DFT results

We ran PBEsol on Al$_2$Ni in No. 164 and found that its density is 4.614 g/cm³, its mean distance to the nearest neighbour is 2.453 Å, its lattice constant a is 2.781 Å, its lattice constant c is 6.053 Å and its mean distance from the Al site to its 12 nearest neighbours is 2.714 Å.

When GeTiO$_4$ in No. 164 (P$\bar{3}$m1 ordering, 25% unlike pairs) is calculated with PBEsol, the energy relative to the P-6m2 order is 37.17 meV/atom.